Measurements on GaSe (phase not stated) find a smallest direct gap of 2.11 eV (77 K, at zone centre, electroreflectance). We ran r2SCAN+D3(BJ) on gallium selenide (GaSe) (No. 12) and found that its calculated minimum vertical band gap is 1.714 eV.
When the (010) surface of Ag2S3 (Fdd2) (12.3 Å film) is calculated with DFT-LDA, the calculated minimum vertical band gap is 1.409 eV.
We ran rVV10 on a nanosheet of ZrPtSSe3 (No. 6) (number of layers: 1) and found that its calculated minimum vertical band gap is 0.699 eV.
When the Y2CS (11-20) surface (No. 194) (film thickness 7.3 Å) is calculated with r²SCAN, the calculated minimum vertical band gap is 1.278 eV.